DFT results

TiRu<sub>5</sub>Si<sub>4</sub> (P4/mmm) by r2SCAN => average DOS within approximately ±0.2 eV of the Fermi level 0.221 states/eV per atom
Co<sub>4</sub>Rh (I4/m), under biaxial strain of +1% in the (001) plane by PBEsol+SOC => magnetic moment 1.52 μB per atom
VPdGeSi (Pmn2<sub>1</sub>) by PBEsol+DMFT => calculated band gap E<sub>g</sub> 0.00 eV
Pb2BiI (R-3m) by HSE06 (remark: doubtful: it includes the strain energy of another functional's geometry) => ΔE<sub>f</sub> -0.27 eV atom⁻¹